DFT results

Within HSE06, the F_i defect in ordered Ga0.25Al0.75P [P-43m, No. 215] (alloy with ordered site occupancies) (remark: a lower state may be missing; this method missed its lab check) is found to have a transition level above valence band (+1/-1) of 0.52 eV and a transition level below conduction band (+1/-1) of 1.79 eV.

Within r2SCAN, an O atom (bonded to 2 In and 2 Zn; 3.05 Å from the defect) at interstitial H (charge -1; as a hydroxyl; nearest metals Zn at 2.4 Å, Zn at 2.5 Å, In at 2.9 Å, Zn at 3.0 Å and In at 3.1 Å) in a-In-Zn-O (cation ratio In:Zn = 1:2) (remark: not checked against measurements; a learned potential made the glass; it may ionize in a larger cell; metals trap two of the electrons, and in HSE06 such forms are almost never as stable as charge +1; includes a lasting rearrangement of the glass; without the cell's charged background, about 0.2 eV higher per unit of positive charge; with the core hole its sign may differ) is found to have an initial-state O 1s binding-energy shift (relative to its element's mean in the defect-free film) of 0.07 eV and an initial-state O 1s binding-energy shift (relative to the same atom without the defect) of -0.38 eV.

Within r2SCAN ΔSCF on r2SCAN+rVV10 geometries, a Cl atom (bonded to W) of intact adsorbed WCl5 on pristine Rh(111) (1.01 nm⁻² coverage) (remark: its lab check passed, but had no case like this; includes a rearrangement of the slab; may be in another magnetic state; at best metastable, as a reacted form is lower; a charge-transfer final state, so the main line may lie higher; may include a change of magnetic state) is found to have a core-level Cl 2p3/2 binding energy (from the Fermi level, calibrated to one measured line) of 197.44 eV.

An H atom (neighbours In at 1.85 Å (which has 4 O); nearest O at 2.59 and 2.70 Å) at an O vacancy with one H 2.3 Å away (charge 0; as H on metal; the missing O was bonded to 3 In and 1 Zn; the metals nearest to the vacant site are In at 1.9 Å, In at 2.0 Å, In at 2.7 Å, Zn at 2.7 Å and In at 3.4 Å) in In-Ga-Zn oxide (amorphous, 5:1:3 metal atomic ratio) was studied in HSE06 on r2SCAN geometries (remark: a learned potential made the glass; the structure isn't a minimum in HSE06; this form is never the stable one in HSE06), where its net s spin on the atom (in its PAW sphere) equals 0.020 electrons.

an adsorbed Ag monomer at a type-B step (triangular microfacet) on Hf(0001) was studied in transition-state theory on RPBE with PBEsol's prefactor (remark: the same calculation in r2SCAN+rVV10 missed its lab check on barriers), where its rate per path of hopping along the step's foot (25 °C) equals 5.1e+06 s⁻¹, its rate per path of hopping along the step's foot (100 °C) equals 6e+07 s⁻¹, its rate per path of hopping along the step's foot (250 °C) equals 9.9e+08 s⁻¹ and its rate per path of hopping along the step's foot (400 °C) equals 4.7e+09 s⁻¹.

Within HSE06 on r2SCAN geometries, β-Ga2O3 (C2/m) with P on 8.33% of the Ga sites (3.2×10²¹ cm⁻³) (periodic array of neutral dopants, site beside 4 O, at the undoped r2SCAN lattice, site symmetry m, no spin-orbit coupling) (remark: not checked against measurements; another form is close in energy, and other methods may prefer it) is found to have a band velocity relative to the undoped band's (corrected for the array's band folding, conduction band, at the level that one electron per dopant would reach) of 0.92, a spectral weight kept by the unfolded band (conduction band, at the level that one electron per dopant would reach) of 82 %, a share of the band on P (conduction band, at the level that one electron per dopant would reach) of 2.9 % and a share of the band on the replaced atom before doping (conduction band, at the level that one electron per dopant would reach) of 3.6 %.

the gas-phase dissociative ionization e⁻ + HfEt(NMe2)3 → HfEt(NMe2)2 + NMe2⁺ (rearranged) + 2 e⁻ was studied in B2GP-PLYP-D3(BJ)//ωB97X-D3(BJ) (remark: not checked against measurements), where its thermochemical threshold energy at 0 K equals 10.06 eV.

Within r2SCAN+rVV10, an antiparallel bilayer of GaSe-type InS on ZrSe2 midway between AbC AccA and AbC BaaB stacking (atomic planes listed from the bottom, A/B/C for anions, layers strained to share one in-plane unit cell) (remark: not checked against measurements) is found to have an energy relative to AbC AccA stacking of 21.03 meV per unit cell, an interlayer spacing between the facing atomic planes of 3.209 Å and an electrostatic potential step (vacuum above minus below) of -7.4 mV.